Simulation summary

Task: estimate the ωB97M-V//ωB97X-D3(BJ) result for gas-phase cleavage of PtBr2(CO)2⁺ into PtBr2(CO) and CO with charge retention on CO (remark: not checked against measurements).
Answer: D(0 K) 6.73 eV

Task: estimate the ωB97M-V//r²SCAN+rVV10 result for NH3 on the clean rutile GeO2(110) surface (coverage 0.93 per nm², intact) (remark: depends on the slab's thickness).
Answer: ΔE_ads (negative means binding) -1.96 eV

Task: estimate the r²SCAN+rVV10 result for Co(CO)3(NO) adsorbed on the clean RuAl(110) surface (coverage 1.00 per nm², intact) (remark: at best metastable, as a reacted form is lower in r2SCAN+rVV10).
Answer: net Bader charge of the adsorbate -2.39 e and ΔΦ 0.69 eV

Q: What does harmonic transition-state theory on RPBE//rev-vdW-DF2 give for the reaction Ru(CH2CHCH2)* + O* → Ru(CH2CCH2)* + OH* on Ru(0001)?
A: The log10 of the forward rate constant in s⁻¹ at 200 °C, per site at unit coverages is -9.3, the log10 of the forward rate constant in s⁻¹ at 300 °C, per site at unit coverages is -5.5, the log10 of the forward rate constant in s⁻¹ at 400 °C, per site at unit coverages is -2.9 and the common logarithm of the rate constant of the back reaction in s⁻¹ per site, at 300 °C and unit coverages is 4.5.

Task: estimate the PBE0-D3(BJ) result for gaseous Y(OAc)3.
Answer: R(Y-O), central atom-ligand 2.282 Å, q(Y) of the central atom, IAO 1.58 e and Bader charge of the central Y atom 2.32 e

Q: What does B2GP-PLYP-D3(BJ)//ωB97X-D3(BJ) give for the gas-phase electron-impact dissociative ionization e + Mo(O2CH)3 → Mo(O2CH)2⁺ + O2CH + 2e (remark: not checked against measurements)?
A: The 0 K thermochemical threshold energy is 12.23 eV.

Task: estimate the dielectric-dependent range-separated hybrid r²SCAN result for substitutional Cr on the Mo site next to Se vacancy in freestanding 2H-MoSe2 monolayer.
Answer: maximum stable charge state 1 e and minimum stable charge state -1 e

Task: estimate the PBE0-D3(BJ) result for the gas-phase reaction Hf(GeH3)Cl3 → HfCl3 + GeH3 (remark: not checked against measurements).
Answer: BDE at 298 K 248.7 kJ/mol and reaction entropy at 298 K and 1 bar 156 J/(mol K)

Task: estimate the transition-state theory on r²SCAN+rVV10 result for HfCl4 adsorbed on a full inhibitor layer of acetylacetone (enol) (bound by Hacac → C5H7O2* + ½ H2; 2.7 per nm²), less one molecule per cell, on clean W(110) surface (1.48 nm² cell) (remark: not checked against measurements; with estimated vibrations).
Answer: activation energy for molecular desorption from the Arrhenius equation at 250 °C 2.93 eV, log10 of the desorption prefactor of the molecularly adsorbed species in s⁻¹ at 250 °C 18.3, log10 of the molecular desorption rate constant in s⁻¹ at 150 °C -16.7, log10 of the molecular desorption rate constant in s⁻¹ at 250 °C -10.0 and log10 of the molecular desorption rate constant in s⁻¹ at 350 °C -5.4

Task: estimate the r²SCAN-D4//ωB97X-D3(BJ) result for the gas-phase dissociative ionization e⁻ + Ru(dmbd)(CO) → Ru(CO) + dmbd⁺ + 2 e⁻ (dmbd: 2,3-dimethylbutadiene) (remark: not checked against measurements).
Answer: 0 K thermochemical threshold energy 10.91 eV

Q: What does transition-state theory on r²SCAN+rVV10 give for the reaction Si-O + H2O → Si-OH + H-O of one molecule with one Si-O bond in fluorosilicate glass (SiOF) with 7% F (modelled as Si36F8O68) (at one 1.62 Å bond picked as typical, with the attacked Si bonded to 4 O, and the leaving O to 2 Si at an angle of 150° to the bond) (remark: not checked against measurements; the glass is a bond-switching model; no tunnelling or back reaction)?
A: The lg A at 25 °C (prefactor A in s⁻¹, incl. ZPVE contribution) is 12.7, the base-10 logarithm of the unimolecular rate constant in s⁻¹ for reaction of the pre-reactive complex at 400 °C is -1.5, the decadic logarithm of the rate in s⁻¹, normalised per bond, with the dissolved molecules in equilibrium with 1 bar of gas at 400 °C is -4.9, the lg A at 400 °C (prefactor A in s⁻¹, incl. ZPVE contribution) is 11.8, the base-10 logarithm of the unimolecular rate constant in s⁻¹ for reaction of the pre-reactive complex at 900 °C is 3.9 and the decadic logarithm of the rate in s⁻¹, normalised per bond, with the dissolved molecules in equilibrium with 1 bar of gas at 900 °C is -0.6.

Task: estimate the r²SCAN on r²SCAN+rVV10 geometries result for the reaction Si-N + NH3 → Si-NH2 + H-N of one molecule with one Si-N bond in amorphous phase of Si3N4 (at one 1.74 Å bond picked as typical, with the attacked Si bonded to 4 N, and the leaving N to 3 Si at angles of 109° and 130° to the bond) (remark: the same calculation in r2SCAN+rVV10 missed its lab check on reaction energies; a learned potential made the glass; other bonds change too; the attacked bond doesn't fully break).
Answer: Δ_rE relative to the infinitely separated molecule and glass, negative if exoergic 1.93 eV